Q: What does DFT (r2SCAN) give for C trapped at a vacancy of Ti in TiAlN2 (I41/amd) (C next to 1 N, one Al atom moved from its own site to a site of Ti, host N displaced off the lattice sites)?
A: The d_min(C-N) is 1.38 Å, the distance from C to the nearest ideal N lattice site (vacant) is 0.70 Å and the distance from C to the nearest Al vacancy is 4.3 Å.